First-principles data

Formula & Symmetry & Theory & Result \\
\hline
Au$_{2}$Si & C2/m & HSE06 & calculated energy band gap 0.00 eV \\
C$_{18}$H$_{10}$Cl$_{2}$N$_{2}$O$_{2}$ & P$\bar{1}$ & r2SCAN+rVV10 & bulk elastic modulus 18 GPa \\
Ba$_{2}$PdOsO$_{6}$ & C2/m & r²SCAN & volume 14.7 Å^3/atom \\
NdNiIn4 & Cmcm & r²SCAN & imaginary part of the dielectric constant due to interband transitions at 0.5 eV 72; imaginary part of the dielectric constant due to interband transitions at 0.75 eV 48; imaginary part of the dielectric constant due to interband transitions at 1 eV 42; imaginary part of the dielectric constant due to interband transitions at 1.25 eV 35; imaginary part of the dielectric constant due to interband transitions at 1.5 eV 30; imaginary part of the dielectric constant due to interband transitions at 2 eV 27 \\